Simulation summary

Calculations on w-AlN:Sc with Sc at 4.17% of cation sites (fully relaxed, single Al46Sc2N48 SQS) with r2SCAN+rVV10 (remark: this method missed its lab check) yield an electromechanical coupling kt² of 7.8 %.

With r2SCAN+rVV10, we obtain for wurtzite-structure GaN containing 8.33 at.% calcium and 8.33 at.% zirconium relative to total cations ((0001) film, 0% biaxial strain, one Ga40Ca4Zr4N48 SQS) (remark: not checked against measurements) an electromechanical coupling kt² of 3.8 %.

Calculations on wurtzite-structure AlN containing 8.33 at.% gallium and 8.33 at.% lutetium relative to total cations (fully relaxed, single Al40Ga4Lu4N48 SQS) with r2SCAN meta-GGA (remark: the same calculation in r2SCAN+rVV10 missed its lab check) yield an electromechanical coupling kt² of 7.0 %.

With DFT (PBEsol), we obtain for wurtzite-structure AlN containing 8.33 at.% zinc and 8.33 at.% titanium relative to total cations ((0001) film, 0% biaxial strain, one Al40Zn4Ti4N48 SQS) (remark: the same calculation in r2SCAN+rVV10 missed its lab check) an electromechanical coupling kt² of 9.2 %.

With r2SCAN meta-GGA, we obtain for AlN (wurtzite), Si content 6.25% of cation sites, compensating cation vacancies 2.08% of cation sites (fully relaxed, single Al44Si3N48 SQS) (remark: the same calculation in r2SCAN+rVV10 missed its lab check) an electromechanical coupling kt² of 6.5 %.

Calculations on wurtzite GaN with Lu on 50% of the cation sites (stress-free, one quasi-random Ga24Lu24N48 cell) with HSE06 hybrid DFT (remark: not checked against measurements) yield an electromechanical coupling kt² of 20.8 %.

Calculations on wurtzite-structure GaN containing 12.5 at.% calcium and 12.5 at.% hafnium relative to total cations (fully relaxed, single Ga36Ca6Hf6N48 SQS) with r2SCAN meta-GGA (remark: not checked against measurements) yield an electromechanical coupling kt² of 5.5 %.

With DFT (PBEsol), we obtain for Al0.75Sc0.25N (wurtzite), Si content 6.25% of cation sites, compensating cation vacancies 2.08% of cation sites ((0001) film, +3% biaxial strain, one Al32Sc12Si3N48 SQS) (remark: the same calculation in r2SCAN+rVV10 missed its lab check; functionals disagree widely) an electromechanical coupling kt² of 48.7 %.

Calculations on w-AlN:Y with Y at 8.33% of cation sites ((0001) film, -2% biaxial strain, one Al44Y4N48 SQS) with r2SCAN meta-GGA (remark: the same calculation in r2SCAN+rVV10 missed its lab check) yield an electromechanical coupling kt² of 4.8 %.

Calculations on wurtzite GaN with Zn on 8.33% of the cation sites and Ge on 8.33% of the cation sites (stress-free, one quasi-random Ga40Zn4Ge4N48 cell) with DFT (PBEsol) (remark: not checked against measurements) yield an electromechanical coupling kt² of 1.3 %.

Calculations on w-ZnO:Mg with Mg at 50% of cation sites ((0001) film, 0% biaxial strain, one Zn24Mg24O48 SQS) with DFT (PBEsol) (remark: not checked against measurements) yield an electromechanical coupling kt² of 14.4 %.

With r2SCAN meta-GGA, we obtain for wurtzite Al0.67Sc0.33N with Lu on 12.5% of the cation sites (stress-free, one quasi-random Al26Sc16Lu6N48 cell) (remark: the same calculation in r2SCAN+rVV10 missed its lab check) an electromechanical coupling kt² of 26.1 %.

With DFT-LDA, we obtain for defective WZ Al0.83Sc0.17N ([V_cation] = 2.08% of cation sites, [V_N] = 2.08% of N sites, mutually compensating) (fully relaxed, single Al39Sc8N47 SQS) (remark: the same calculation in r2SCAN+rVV10 missed its lab check) an electromechanical coupling kt² of 17.5 %.

With r2SCAN+rVV10, we obtain for w-AlN:Gd with Gd at 8.33% of cation sites ((0001) film, -3% biaxial strain, one Al44Gd4N48 SQS) (remark: this method missed its lab check) an electromechanical coupling kt² of 3.0 %.

Calculations on w-Al0.75Sc0.25N:Y with Y at 8.33% of cation sites (fully relaxed, single Al32Sc12Y4N48 SQS) with DFT-LDA (remark: the same calculation in r2SCAN+rVV10 missed its lab check) yield an electromechanical coupling kt² of 21.4 %.

With DFT (PBEsol), we obtain for wurtzite-type BeO (at the equilibrium lattice parameters) (remark: not checked against measurements) an electromechanical coupling kt² of 0.4 %.

With r2SCAN+rVV10, we obtain for wurtzite-structure AlN containing 8.33 at.% zinc and 8.33 at.% silicon relative to total cations ((0001) film, 0% biaxial strain, one Al40Zn4Si4N48 SQS) (remark: this method missed its lab check) an electromechanical coupling kt² of 5.7 %.

Calculations on wurtzite-structure GaN containing 4.17 at.% magnesium and 4.17 at.% silicon relative to total cations (fully relaxed, single Ga44Mg2Si2N48 SQS) with r2SCAN+rVV10 (remark: not checked against measurements) yield an electromechanical coupling kt² of 1.8 %.

With r2SCAN+rVV10, we obtain for wurtzite-structure AlN containing 12.5 at.% magnesium and 12.5 at.% titanium relative to total cations (fully relaxed, single Al36Mg6Ti6N48 SQS) (remark: this method missed its lab check) an electromechanical coupling kt² of 12.2 %.

Calculations on w-GaN:La with La at 8.33% of cation sites ((0001) film, -3% biaxial strain, one Ga44La4N48 SQS) with DFT (PBEsol) (remark: not checked against measurements) yield an electromechanical coupling kt² of 0.7 %.

Calculations on w-ZnS:Mg with Mg at 8.33% of cation sites (fully relaxed, single Zn44Mg4S48 SQS) with r2SCAN meta-GGA (remark: not checked against measurements) yield an electromechanical coupling kt² of 0.4 %.

Calculations on w-Ga0.75Sc0.25N:In with In at 16.7% of cation sites (fully relaxed, single Ga28Sc12In8N48 SQS) with DFT-LDA (remark: not checked against measurements) yield an electromechanical coupling kt² of 7.6 %.

With HSE06 hybrid DFT, we obtain for wurtzite Al0.75Sc0.25N with Zn on 8.33% of the cation sites and O on 8.33% of the anion sites (fully relaxed, single Al32Sc12Zn4N44O4 SQS) (remark: the same calculation in r2SCAN+rVV10 missed its lab check) an electromechanical coupling kt² of 17.8 %.

With r2SCAN meta-GGA, we obtain for wurtzite-structure AlN containing 12.5 at.% magnesium and 4.17 at.% molybdenum relative to total cations (fully relaxed, single Al40Mg6Mo2N48 SQS) (remark: the same calculation in r2SCAN+rVV10 missed its lab check) an electromechanical coupling kt² of 9.8 %.